PBEsol predicts that monoclinic Ce$_3$YRh$_4$P$_4$ (C2, #5) has a density of states N(E) averaged over approximately E$_F$ ± 0.4 eV of 1.817 states/eV per atom and a formation energy referenced to the I41md phases of YRhP and CeRhP of 1.696 meV atom⁻¹.

WC predicts that tetragonal Rb$_5$Cl$_4$I (I4/mmm, #139) has an average electron effective mass of 0.41 mₑ.